When CaMgZn (space group Pbcm) is calculated with r2SCAN meta-GGA, the reflectance (λ = 450 nm) is 74 %, the reflectance (λ = 550 nm) is 76 %, the reflectance (λ = 633 nm) is 75 % and the reflectance (λ = 650 nm) is 76 %.
When Ag5SF2 (space group Cm) is calculated with r2SCAN meta-GGA, the reflectance (λ = 450 nm) is 28 %, the reflectance (λ = 550 nm) is 33 %, the reflectance (λ = 633 nm) is 37 % and the reflectance (λ = 650 nm) is 38 %.